[DFT-r2SCAN] tetragonal indium monotelluride, +2.4% uniaxial strain along [001]: mean transverse strain = -0.626 %
[DFT-r2SCAN] Ta3Cr2Mo4 [P-3m1, trigonal], +0.75% uniaxial strain along [1-100]: mean transverse strain = -0.258 %
[DFT-r2SCAN] Ti4GeC2P [P-6m2], +0.5% uniaxial strain along [11-20]: mean transverse strain = -0.112 %
[DFT-r2SCAN] ScGaAl2O6 [P-3m1], -1.5% uniaxial strain along [0001]: mean transverse strain = 0.400 %